Simulation summary

DFT (r2SCAN) run on Nb2Co3Ga(10-13) surface in No. 194 finished: specific surface energy = 2.46 J/m2
r2SCAN+rVV10 run on Na8Si7O18 in No. 166 finished: shear modulus = 72 GPa, modulus of elasticity in tension = 184 GPa